a free-standing (111) slab of monoclinic (P21/c) ZrO2 with 5 cation layers (with 4 H2O taken up on each face per 49 Å² cell) was studied in r2SCAN+rVV10 (remark: not checked against measurements), where its in-plane surface stress τ in the direction of the 7.33 Å cell vector (positive in tension) equals 1.25 N/m, its surface stress in the in-plane direction orthogonal to the 7.33 Å edge of the surface cell (positive values tensile) equals -0.61 N/m and its shear surface stress along the 7.33 Å cell edge (absolute value) equals 0.39 N/m.